{"compound": "SrTiF6", "space_group": "R-3m", "system": "(11-20) surface, 10.7 Å film", "method": "DFT (LDA)", "electron affinity [eV]": 5.21}